First-principles data

When an ordered monolayer of the aminosilane C12H29NSi (O-H* + R-SiMe2(NMe2) → O-SiMe2R* + HNMe2, R = octyl) on hydroxylated wurtzite ZnO(0001), with 5.6 bridging OH per nm² (molecules packed at 2.22 per nm², 2 to a cell) is calculated with optB88-vdW on rev-vdW-DF2 geometries (remark: this kind of calculation missed its lab check; the polar slab has an unscreened field; such changes were mostly too negative), the change in work function on coating (the step in the vacuum level, with no band bending) is 0.66 eV.
When the reaction Cu(CH3C(O)CHC(CH2)O)(P(CH3)3)* → Cu(P(CH3)3)* + CH3C(O)CHC(CH2)O* on Al/Cu-terminated θ-CuAl2(101) is calculated with harmonic transition-state theory on rev-vdW-DF2 (remark: this method missed its lab check on barriers; the saddle has no imaginary mode on a rigid slab; DFT didn't follow the whole path; an earlier saddle may be higher), the log10 of the forward rate constant in s⁻¹ (200 °C) is 8.6, the log10 of the forward rate constant in s⁻¹ (300 °C) is 9.5, the log10 of the forward rate constant in s⁻¹ (400 °C) is 10.0 and the log10 of the backward rate constant in s⁻¹ (300 °C, per site at unit coverages) is 2.5.
We ran HSE06 on r²SCAN geometries on a Zn atom (bonded to 4 O; 3.95 Å from the defect) at two interstitial H from a split H2 (charge 0; as one H on metal and a hydroxyl; the metals nearest to either H are Zn at 1.7 Å, Zn at 1.7 Å, Zn at 2.3 Å, Zn at 2.4 Å and Zn at 2.6 Å) in In-Zn-O in the amorphous phase (In:Zn at. ratio 1:5) (remark: such values missed their lab check; a learned potential made the glass) and found that its quadrupole coupling C_Q of ⁶⁷Zn is -26.6 MHz.
When the ligand transfer F* + AlCl(CH3)2 → CH3* + AlFCl(CH3), which hands CH3 to a top La atom (originally bonded to 9 F; already with 1 CH3 in place of as many F) on LaF3(0001) (1.33 nm² cell) is calculated with ωB97M-V//r²SCAN+rVV10 (remark: not checked against measurements; the ligand ends on another atom), the reaction energy (from the separated reactants to the separated products) is 0.97 eV and the desorption energy of the gaseous product is 1.23 eV.
We ran transition-state theory with Eckart tunneling on ωB97M-V//ωB97X-D3(BJ) on the gas-phase silylation NbBr5 + SiHCl3 → Nb(SiCl3)Br4 + HBr (remark: not checked against measurements) and found that its log10 of the reaction probability per collision (100 °C, high-pressure limit) is -23.4, its log10 of the reaction probability per collision (200 °C, high-pressure limit) is -19.8, its log10 of the reaction probability per collision (300 °C, high-pressure limit) is -17.5 and its log10 of the reaction probability per collision (400 °C, high-pressure limit) is -15.8.
When Zn migration by the vacancy mechanism in TaN (space group P-6m2) (on N's site, paired with a vacancy of N, rich limits set by the pure elements or spontaneous vacancies, ignoring other compounds) is calculated with RPBE on r²SCAN geometries (remark: the same calculation in r2SCAN missed its lab check; may not be converged with the cell's size; diffusion in real samples may be far faster), the activation energy of diffusion with equilibrium vacancies (Ta-rich) is 4.74 eV and the activation energy of diffusion with equilibrium vacancies (N-rich) is 6.63 eV.
We ran r²SCAN+rVV10 on the band of the bend of OH bonded to Si (mixed with the Si-O stretch of OH bonded to Si; motion of the slab's own bonds; 2 modes per cell) at the reacting site before the step O-H* + MoCl5 → O-MoCl4* + HCl on OH-terminated α-cristobalite SiO₂(101) with 4.9 single Si-OH groups per nm² (supercell cross-section 1.6 nm²) and found that its share of the named motion in the band is 60 %.
We ran DFT-r2SCAN on Cr dissolved in MoSi₂ (molybdenum disilicide) (space group I4/mmm) (chemical potentials bounded by the elemental phases or spontaneous vacancy formation, competing compounds not considered) (remark: this method missed its lab check; may not be converged with the cell's size; this route is in doubt) and found that its equilibrium activation energy of diffusion by Mo vacancies, from its most stable site (Mo-rich) is 10.34 eV and its equilibrium activation energy of diffusion by Mo vacancies, from its most stable site (Si-rich) is 8.92 eV.
When an N atom (in C2H6N; bonded to 2 C, and to Ge of the surface) of the adsorbed product of the step SiH(NMe2)3 → SiH(NMe2)2* + NMe2* on pristine p(2×2)-reconstructed Ge(100) with buckled dimers (0.78 nm⁻² coverage) is calculated with HSE06 ΔSCF on r²SCAN+rVV10 geometries (remark: its lab check passed, but had no case like this; the product may have lower forms), the core-level N 1s binding energy (from the vacuum level of the adsorbate-free surface, calibrated to one measured line) is 402.44 eV.
When an O atom (bonded to 2 Ga and 1 Zn at 1.88 to 2.02 Å) in amorphous Ga-Zn oxide (Ga:Zn = 5:1) (defect-free, quenched sample 3) is calculated with LAK on r²SCAN geometries (remark: such values missed their lab check; a learned potential made the glass), the quadrupole coupling C_Q of ¹⁷O is 5.72 MHz.
When Au_2 on W(110)-(2×1)-O (0.5 ML, threefold hollow sites) (adsorption only, no surface reaction) is calculated with DFT-PBEsol (remark: the same calculation in r2SCAN+rVV10 missed its lab check), the energy of the heaped or upright form less the flat-lying form is 1.43 eV.
We ran G0W0@ωB97X-D3(BJ)//ωB97X-D3(BJ) on gaseous Si(CF3) (name: (trifluoromethyl)silicon) (remark: not checked against measurements) and found that its binding energy of occupied level 13 (counted from the highest, with levels of like energy grouped) is 40.3 eV.
We ran DFT-r2SCAN on an O atom (bonded to 1 In, 1 Ga and 1 Zn; to 2 In and 1 Ga without the defect; 2.21 Å from the defect) at an O vacancy holding one H (charge +1; as H on metal; the missing O was bonded to 2 In, 1 Ga and 1 Zn; nearest metals Ga at 1.6 Å, Zn at 2.1 Å, In at 2.4 Å, In at 2.5 Å and Ga at 3.2 Å) in amorphous InGaZnO_x (In/Ga/Zn molar ratio 4/1/1) (remark: not checked against measurements; a learned potential made the glass; without the cell's charged background, about 0.2 eV higher per unit of positive charge; with the core hole its sign may differ) and found that its initial-state O 1s binding-energy shift (relative to its element's mean in the defect-free film) is 0.00 eV and its initial-state O 1s binding-energy shift (relative to the same atom without the defect) is -0.07 eV.
We ran LC-ωPBE-D3(BJ)/SMD//B3LYP-D4 on the Si–N bond-breaking reaction of Si(NH₂)F₂-N(SiH₃)₂ (a cluster representing silicon nitride) with F⁻ and NH₄⁺ in water (3 more waters included explicitly, 1 mol dm⁻³ etchant with its components already associated, proceeds associatively) (remark: this method missed its lab check) and found that its Gibbs energy of the fourth transition state relative to the separated reactants (H transfer, 25 °C) is -25.1 kJ/mol, its Gibbs energy of the fourth intermediate relative to the separated reactants (adduct, 25 °C) is -24.8 kJ/mol, its Gibbs energy of the fifth transition state relative to the separated reactants (Si-N breaks, 25 °C) is -8.5 kJ/mol and its Gibbs energy of the product complex relative to the separated reactants (25 °C) is -65.2 kJ/mol.
When interstitial O atom in the vicinity of the a-HfO₂/a-InGa₃Zn₂O₈ interface (charge-dependent bonding (0: 2 Hf + 1 O, -2: 5 Hf), 4.1 Å within a-HfO₂ from interface 2) is calculated with TASK (remark: one site in one model; not converged with the cell's size; its depth differs with its charge; the same calculation in HSE06 missed its lab check), the effective correlation energy U (charge -1) is -0.95 eV.
We ran HSE06-D3(BJ)//r²SCAN+rVV10 with a ωB97M-V cluster correction on the reaction Ga(CH3)2* + H* → GaCH3* + CH4(g) (elimination from an adsorbed fragment; the group's CH3 leaves with the other site's H) at neighbouring atoms of two dimers in one row (Ge-Ga(CH3)2 and Ge-H) on otherwise saturated H/Si(001)-(2×1) surface (slab area 2.36 nm² per cell) (remark: not checked against measurements) and found that its activation barrier is 1.98 eV and its reverse barrier (from the adsorbed products) is 1.81 eV.
When the reaction Al(N(CH3)2)(C2H5)* → Al(N(CH3)2)* + C2H5* on Al-terminated D023-ZrAl3(110) is calculated with r²SCAN+rVV10//rev-vdW-DF2 (remark: the same calculation in rev-vdW-DF2 missed its lab check), the activation barrier from the adsorbed reactant is 0.79 eV.
When aqueous [Hf(C2H5O2)(OH)5]²⁻ (octahedral, singlet, ligand bound by 1 alcohol O, protonated at alcohol O; ligand, in any protonation state: ethylene glycol) is calculated with B3LYP-D4/C-PCM with no outer waters, the bond length from Hf to the ligand's alcohol O is 2.048 Å, the shortest bond length from Hf to hydroxide is 2.111 Å and the longest bond length from Hf to hydroxide is 2.149 Å.
When a Ga atom (with a share of the trapped electrons; neighbours O at 1.84, 1.92 and 1.98 Å; nearest metal In at 2.86 Å; 1.84 Å from the defect) at an O vacancy holding one H (charge -1; as H on metal; the missing O was bonded to 2 In, 1 Ga and 1 Zn; nearest metals Ga at 1.8 Å, In at 2.1 Å, In at 2.2 Å, Zn at 2.2 Å and In at 3.5 Å) in amorphous InGaZnO_x (In/Ga/Zn molar ratio 5/1/3) is calculated with DFT-r2SCAN (remark: such values missed their lab check; a learned potential made the glass; it may ionize in a larger cell; metals trap two of the electrons, and in HSE06 such forms are almost never as stable as charge +1), the quadrupole coupling C_Q of ⁷¹Ga is -20.0 MHz and the field-gradient asymmetry η is 0.58.
We ran r²SCAN+rVV10 on Al-Ta co-doped Pbcn Hf₀.₅Zr₀.₅O₂ (6.25 cat.% Al, 6.25 cat.% Ta) (on a (001) polar-phase template at 0% epitaxial strain, in its own energetically favored orientation, one Hf₁₄Zr₁₄Al₂Ta₂O₆₄ quasirandom configuration) (remark: not checked against measurements) and found that its energy relative to the polar Pca21 film is 72.5 meV per formula unit.
We ran DFT-r2SCAN on the N_2O≡Si• dangling bond with added F, near the Si₂N₂O/Si(001) interface (in the amorphous Si₂N₂O, 3.5 Å away from interface 1) (remark: one site in one model; the site was built around H, so may be tight; a lower structure may be missing; not checked against measurements) and found that its passivation reaction energy (negative if exothermic) exchanging atoms with F2 molecules (Fermi level at mid-gap of Si) is -5.90 eV and its passivation reaction energy (negative if exothermic) from HF, releasing 1/2 H2 (Fermi level at mid-gap of Si) is -3.08 eV.
When Pd substituting for Mg in MgO (magnesium oxide) (space group Fm-3m) (charge 0, spin 1, about Oh symmetry, nucleus: Mg with 6 O at 2.10 to 2.11 Å, 2.98 Å from the atom with the most spin, mean of 12 alike) is calculated with DFT-HSE06 (remark: the isotropic part lacks core polarization), the principal ²⁵Mg hyperfine value (smallest in size) is 0.11 MHz, the principal ²⁵Mg hyperfine value (middle in size) is 0.47 MHz and the principal ²⁵Mg hyperfine value (largest in size) is 0.51 MHz.
We ran HSE06 ΔSCF on r²SCAN+rVV10 geometries on a Cl atom (bonded to Ta; Cl-Ta 2.31 Å; one of 2 alike) of intact adsorbed TaCl5 on bare (-111) surface of monoclinic HfO₂ (0.76 nm⁻² coverage) (remark: its lab check passed, but had no case like this) and found that its core-level Cl 2p3/2 binding energy (from the vacuum level of the adsorbate-free surface, calibrated to one measured line) is 204.26 eV.
When rocksalt-structured ZnO with substitutional Y (12.5% of cation sites) and charge-compensating cation vacancies (6.25% of cation sites) (zero external stress, random alloy modelled by one Zn₃₉Y₆O₄₈ SQS) is calculated with r²SCAN+rVV10 (remark: this method missed its lab check), the energy relative to the wurtzite phase is 44.8 meV per formula unit.
We ran rev-vdW-DF2 on SiH₂Cl₂* → SiHCl₂* + H* on NbSi₂(10-12), Si-terminated, 7.8 CH₃ nm⁻² precoverage (cell cross-section 1.53 nm^2) (remark: not checked against measurements; the surface itself rearranges; it may split as it lands; may include a further rebuilding of the surface) and found that its reaction energy (each species adsorbed separately) is -0.45 eV.
When an O atom (bonded to 1 In and 3 Zn; 3.88 Å from the defect) at interstitial H (charge -1; as H on metal; nearest metals Ga at 1.8 Å, In at 1.9 Å, Ga at 2.6 Å, In at 2.8 Å and Zn at 3.5 Å) in amorphous InGaZnO4 (cooled at 3 K/ps) is calculated with HSE06 on r²SCAN geometries (remark: such values missed their lab check; a learned potential made the glass; usually not the lowest form at this charge; includes a lasting rearrangement of the glass), the quadrupole coupling C_Q of ¹⁷O is 1.46 MHz.
We ran rev-vdW-DF2 on a bilayer of WSiGeN4 (N-Si-N-W-N-Ge-N from the bottom) in AbBcBbA CbBaBbC stacking (sites lettered from the bottom, anions in capitals) (remark: not checked against measurements) and found that its valence band maximum relative to the vacuum above is -5.721 eV and its conduction band minimum relative to the vacuum above is -4.529 eV.
We ran r²SCAN ΔSCF on r²SCAN+rVV10 geometries on a surface N atom (bonded to 2 Si, and to Zn of the adsorbate; level with the adsorbate-free surface's top heavy atom; one of 2 alike) beside reacted ZnEt2 (split into C2H5Zn (on N) and C2H5 (on Si)) on clean β-Si₃N₄(10-10) surface (0.76 nm⁻² coverage) (remark: its lab check passed, but had no case like this; other products may be lower) and found that its core-level N 1s binding energy (from the vacuum level of the adsorbate-free surface, calibrated to one measured line) is 401.87 eV, its core-level N 1s binding-energy shift (relative to the substrate's own line) is -1.64 eV, its initial-state part of the N 1s shift (relative to the substrate's own line) is -1.54 eV and its final-state (screening) part of the N 1s shift (relative to the substrate's own line) is -0.10 eV.
When an ordinary Ge-O bond near the interface of GeO₂ with Ge(001) (1.4 Å into the amorphous GeO2 from interface 1, total charge 0, reaction: among the atoms of Ge-O + H2O, a step that breaks Ge-O and O-H and forms Ge-O and O-H) is calculated with r²SCAN+rVV10 (remark: one path at one site in one model; a more direct path may be much lower; more than one step, with one saddle converged; not checked against measurements), the energy of the transition state relative to the neutral site alone and H2O in the gas is 0.18 eV.
We ran transition-state theory on PBEsol on a single Al atom adsorbed on Pd(100) (remark: the same calculation in r2SCAN+rVV10 missed its lab check on barriers; the prefactor is assumed, and may be tenfold off) and found that its rate per path of exchange with a surface atom (25 °C) is 180 s⁻¹, its rate per path of exchange with a surface atom (100 °C) is 25000 s⁻¹, its rate per path of exchange with a surface atom (250 °C) is 6.9e+06 s⁻¹ and its rate per path of exchange with a surface atom (400 °C) is 1.6e+08 s⁻¹.
We ran DFT-HSE06 on the P_Si–H complex near the Si(001)/HfO₂ interface (interface 1 (HfO₂ on the upper Si(001) face), 3.1 Å into the Si) (remark: one site in one model; its depth differs with its charge) and found that its net spin moment (charge state +2) is 0.00 μB.
When an Al vacancy near the interface of Si₃N₄ deposited on the polar faces of Al₀.₂₅Ga₀.₇₅N (depth 3.9 Å in Al₀.₂₅Ga₀.₇₅N, interface 2 = N-polar (000-1) Al₀.₂₅Ga₀.₇₅N meeting Si₃N₄, 4 N nearest neighbours) is calculated with DFT-HSE06 (remark: one site in one model; shallow levels aren't counted; a nearby site is lower; a lower state of another sort isn't counted; the defect moves or rebonds away from this site), the stable charge with the Fermi level at the VBM of Al0.25Ga0.75N is 3 e and the stable charge with the Fermi level at the CBM of Al0.25Ga0.75N is -3 e.